At the r²SCAN level, BaSr2In2 (P4/mbm, No. 127) shows an elastic modulus c11 of 32.7 GPa, an elastic modulus c12 of 21.7 GPa, an elastic modulus c13 of 20.1 GPa, an elastic modulus c33 of 22.6 GPa, an elastic modulus c44 of 13.9 GPa and an elastic modulus c66 of 22.7 GPa.

At the r²SCAN+U level, CaLaFeSnO6 (Pc, No. 7) shows an elastic modulus c11 of 281 GPa, an elastic modulus c12 of 123 GPa, an elastic modulus c13 of 123 GPa, an elastic modulus c22 of 267 GPa, an elastic modulus c23 of 115 GPa and an elastic modulus c33 of 271 GPa.